Li2MnBr4 (space group No. 38)
functional: mBEEF
total magnetic moment per cell: 20 μB
largest single-site spin moment (m_max): 4.563 μB

Y4InSnC2 (space group No. 187), lead at the indium position, 1 in every 4 substituted
functional: HSE06 hybrid DFT
mean density of states in a window of roughly ±0.4 eV centred on EF: 0.268 states/eV per atom

BaRh2In (10-10) (space group No. 166), 8.0 Å thick film
functional: HISS
workfunction: 3.28 eV

Ba2Sr8Mg (space group No. 123), neutral strontium vacancy (site 2 of 3), calculated in a cell of 33 atoms
functional: DFT (PBEsol)
mean density of states in a window of roughly ±0.4 eV centred on EF: 1.538 states/eV per atom

NaReF6 (110) (space group No. 225), 8.9 Å thick film
functional: r2SCAN+D3(BJ)-ATM
magnetization M: 0.25 μ_B/atom

chalcopyrite ZnGeAs2, iridium at the zinc position, 1 in every 8 substituted
functional: HSE06 hybrid DFT
theoretical energy gap between occupied and unoccupied states: 0.000 eV

NpTe (110) (space group No. 221), 10.4 Å thick film
functional: HSE06 hybrid DFT
remark: doubtful: the run may have ended in a false, metastable or unconverged electronic or spin state
largest single-site spin moment (m_max): 4.431 μB

La3RhZn3Ge2 (space group No. 189)
functional: DFT (PBEsol)
mean density of states in a window of roughly ±0.4 eV centred on EF: 0.426 states/eV per atom

CaYRh2 (space group No. 123)
functional: r2SCAN meta-GGA
lattice parameter a: 3.402 Å
cell length c: 6.859 Å
calculated density: 7.003 g/cm³
nearest-neighbor distance averaged over all atoms: 2.926 Å
shortest interatomic distance d_min: 2.896 Å

Rb2NaHgF6 (space group No. 225), cadmium at the mercury position, 1 in every 4 substituted
functional: DFT (PBEsol)
ΔE_sub: -2.02 eV

WTe2, Se substituting for Te in a sheet, 4.17% Se
functional: HISS+SOC
theoretical largest gap near EF: 1.292 eV
theoretical energy gap between occupied and unoccupied states: 1.292 eV

LaPtI (space group No. 164), free-standing 2D crystal, 1 ML
functional: vdW-DF-cx
energy of cleavage: 0.27 J/m^2

Nb4CuGaC2 (11-20) (space group No. 187), 7.8 Å thick film
functional: HSE06 hybrid DFT
theoretical band gap Eg: 0.00 eV

CrB-type YSi (space group Cmcm), Pt substituting for Y, 12.5% Pt
functional: v2-sregTM
mean density of states in a window of roughly ±0.4 eV centred on EF: 0.509 states/eV per atom

CuMgP2O7 (space group No. 15)
functional: DFT (PBEsol)
formation energy: -2.15 eV atom⁻¹

Rb2N3I (space group No. 127), bromine at the iodine position, 1 in every 8 substituted
functional: DFT-LDA
theoretical largest gap near EF: 3.688 eV
theoretical energy gap between occupied and unoccupied states: 3.688 eV

Hf4ZnGa (space group No. 124)
functional: HSE03
theoretical band gap Eg: 0.00 eV

ZrO2, thin (001)-oriented layer, ca. 8 Å thick
functional: WC
valence band maximum below the vacuum level: 7.02 eV

V2Se (space group No. 129)
functional: r2SCAN+D3(BJ)
lattice parameter a: 3.130 Å
cell length c: 9.482 Å
calculated density: 6.467 g/cm³
nearest-neighbor distance averaged over all atoms: 2.535 Å
Se–neighbour distance averaged over the 5 closest atoms: 2.526 Å

Ba2ScBiO6 (space group No. 225), neutral oxygen self-interstitial, calculated in a cell of 30 atoms
functional: HSE06 hybrid DFT
theoretical largest gap near EF: 3.575 eV
theoretical energy gap between occupied and unoccupied states: 3.575 eV

Y2Sc3AlN6 (space group No. 6), neutral aluminum-on-yttrium antisite defect (site 2 of 2), relative to the pure elements, supercell of 24 atoms
functional: r2SCAN+D3(BJ)
formation energy E_f: 1.78 eV

V2CrCo (110) (space group No. 123), 4.1 Å thick film
functional: r2SCAN meta-GGA
remark: doubtful
nearest-neighbor distance averaged over all atoms: 2.392 Å
height difference between the highest and lowest nuclei in the film: 2.196 Å
shortest interatomic distance d_min: 2.367 Å

CoAg2Cu2 (space group No. 69)
functional: HSE06 hybrid DFT
theoretical band gap Eg: 0.00 eV

CaPdAuAg (100) (space group No. 119), 8.3 Å thick film
functional: HSE06 hybrid DFT
mean density of states in a window of roughly ±0.2 eV centred on EF: 0.356 states/eV per atom